Calculated properties

Li2TiTaAl4 [P4/mmm] by GGA-PBEsol => formation energy -0.2 eV per atom
Mg5InBi4 [P-3m1] by r²SCAN+rVV10 => bulk modulus 40 GPa
N₁₀O₆Re₄Si₅Zn₃ (010) [Pm] by GGA-PBEsol => surface energy 2.5 J/m²
Ca₄Sb₂Te₃Zn₂ [P3̄m1] by r²SCAN+rVV10 => density 4.81 g/cm³, cohesive energy 3.60 eV/atom
FeMn₃ [Pmmm] by r²SCAN => shear modulus 55 GPa, Young's modulus 136 GPa
Mg₅O₉V₄ [P3̄1m] by r²SCAN => volume 10 Å³ per atom
K2TaNbO6 [P-1] by r²SCAN => volume 16 Å³ per atom
Cu₁₁S₉ (0001) [R3m] by the study of adsorption in HSE06 (starting from r²SCAN's structures) => adsorption energy of H by HSE06 0.16 eV
AuF₈Ga [P1̄] by r²SCAN+rVV10 => formation energy -1.7 eV per atom
Cu2AuBe2 [I4/mmm] by r²SCAN => formation energy -0.1 eV per atom
Ge₃Mg₄Sr [P4/mmm] by r²SCAN => volume 23 Å³ per atom
Bi₂Ge₅Lu₄Mg₅O₂₄ [I4̄2d] by r²SCAN => formation energy -2.6 eV per atom